compound	space group	system	functional	remark	result
TiSn3S2Se6	Cm	sheet, 1 layer	rVV10	-	heat of formation -0.43 eV atom⁻¹
Ta₂WGe₃Si₃	C2	(001)-oriented surface, 19.8 Å thick	LDA	-	electronic DOS in a window of about ±0.2 eV centered on the Fermi energy 0.471 states/eV per atom
Ca₂MgS₃	P3̄m1	Sb at the Mg position (Sb(Mg)), 1-in-4 replacement	PBEsol	-	substitutional energy 4.05 eV
VTaO4	P21/c	(001) surface, 7.5 Å film	r²SCAN	-	ionization energy 4.65 eV
Ga2BAs3	I-4m2	neutral Ga vacancy, 54-atom cell, from the pure elements	LDA	doubtful: it includes the strain energy of another functional's geometry	formation enthalpy 2.18 eV
Ru₅Ni₃	C2/m	-	r²SCAN	-	ρ 11.30 g/cc; average nearest-neighbour interatomic distance 2.570 Å; unit-cell parameter a 9.028 Å; unit-cell edge length b 5.210 Å; unit-cell parameter c 4.519 Å; cell angle beta (conventional cell) 109.6 deg
Cr12Sn3Si	Fm-3	-	HISS	-	electronic DOS in a window of about ±0.4 eV centered on the Fermi energy 0.601 states/eV per atom; ΔH_mix relative to Cr₃Si (Pm3̄n) and Cr₃Sn (Pm3̄n) 7.826 meV atom⁻¹
NbPt	P4/mmm	neutral Pt monovacancy (V(Pt)), supercell of 32 atoms	PBEsol	-	electronic DOS in a window of about ±0.4 eV centered on the Fermi energy 0.670 states/eV per atom
HfPt₂Cu	I4/mmm	(100)-oriented surface, 7.9 Å thick	r²SCAN	-	surface formation energy 2.41 J/m2
Ag₂SeO₄	Fddd	(001)-oriented surface, 15.7 Å thick	BLYP+D3(BJ)	doubtful: it includes the strain energy of another functional's geometry	surface formation energy 0.69 J/m2
HfSbSe₄	C2/m	-	HSE06+D3(BJ)	-	electronic DOS in a window of about ±0.2 eV centered on the Fermi energy 0.273 states/eV per atom
NiB₂SiO₆	R3̄	Fe at the Ni position (Fe(Ni)), 1-in-7 replacement	PBEsol	-	substitutional energy -0.26 eV
Pd₆ZnIn₅	C2/m	-	PBEsol	doubtful: it relaxed to a cell whose proportions differ from the given one's by over 8%	heat of formation -0.53 eV atom⁻¹
CsF₂	I4/mmm	(001)-oriented surface, 7.1 Å thick	r²SCAN	-	vacuum work function 7.27 eV
YTiCu₂Pd₄	Pmm2	-	MS-PBEl	doubtful: it includes the strain energy of another functional's geometry	heat of formation -0.55 eV atom⁻¹
LiBa₃Ru₂O₉	P3̄m1	-	PBEsol+DMFT	-	maximum dynamically screened moment of a d shell in the paramagnetic state 1.409 Bohr magnetons; highest instantaneous on-site magnetic moment of the d electrons 2.107 Bohr magnetons
PdCr2Te4	I41/amd	Pb substituting for Cr, 1 in 8	rev-vdW-DF2	doubtful: it includes the strain energy of another functional's geometry	substitutional energy 0.45 eV
Ni2Se3S	-	sheet	r²SCAN	-	ionization energy 5.29 eV
CaPtAl	P6̄2m	(101̄0)-oriented surface, 11.8 Å thick	r²SCAN	-	theoretical band gap 0.00 eV
La₂ScTiO₆	P2₁/c	(010)-oriented surface, 8.5 Å thick	r²SCAN	-	highest spin moment of any atom 0.655 Bohr magnetons
ScPdAu4	C2/m	-	PBEsol	-	volume per atom 16.8 A^3/atom
Ga₆PSb₅	C2	-	PET-OMat-S (machine-learned potential)	-	volume per atom 28.3 A^3/atom
Ta₂Mo₃	P4/mmm	-	MACE-MPA-0 (machine-learned potential)	without LO-TO splitting	top zone-centre optical mode 239 cm^-1
SeS₂	P1	I at the S position (I(S)) (site 1 of 4), doped with 6.25% iodine	LDA	-	M_tot per cell 0.991 Bohr magnetons; highest spin moment of any atom 0.429 Bohr magnetons